Compound & Space group & Case & Method & Remark & Result \\
\hline
orthorhombic KSrF3 & Pmmn & vacant fluorine site (VF), 2b (0.25, 0.75, 0.09) & hybrid DFT (HSE06) & By its imaginary polar vibration the perfect crystal would distort at 0 K, and these numbers are for the undistorted form & donor level (+1/0) above E_v 6.97 eV; donor level (+1/0) below E_c 1.26 eV; acceptor level (0/-1) above E_v 7.92 eV; acceptor level (0/-1) below E_c 0.30 eV \\
monoclinic germanium phosphide & - & vacant phosphorus site (VP), Wyck. 4i, x/a = 0.34, y/b = 0, z/c = 0.95 & r²SCAN+rVV10 with HSE06 band edges & further charges may be stable & zero-phonon transition energy for electron capture by the q = 0 defect 0.83 eV; Franck-Condon shift d_FC for capture of an electron by a center of charge 0 0.18 eV; mean energy of the phonons coupled to electron capture by a center of charge 0 26 meV; lower bound to the Huang-Rhys S factor for electron capture at a centre in charge state 0 6.9; classical energy barrier to non-radiative electron capture by the defect in charge state 0 0.58 eV; emission peak energy for radiative electron capture in charge state 0 0.65 eV \\
MoP2 & Cmc21 & (010) surface, ending in P over Mo & DFT (r2SCAN) & - & directionally averaged tensile surface stress 1.5 N/m \\
orthorhombic LaV2O6(IO3) & Pbcm & hole self-trapping & DFT (r2SCAN) & - & energy gain of the trapped state over the delocalized state 0.57 eV; level position above the VBM 1.46 eV; lattice distortion energy 0.89 eV; hopping activation energy E_a 0.27 eV \\